SiO2/4H-SiC (polar faces, model 3), C atom (bonded to 1 P at 1.81 Å and 3 Si at 1.89 to 2.03 Å; bonded to the added P; 1.3 Å into the 4H-SiC from the interface at the Si face (0001) of 4H-SiC) at a Si dangling bond (backed by three C) with P in place of the Si (charge +1; spin moment 1 μB; 0.8 Å into the 4H-SiC from the interface at the Si face (0001) of 4H-SiC) in a stack by HSE06 (remark: one small model of the interface) -> ground-state C partial charge from intrinsic atomic orbitals -0.94 e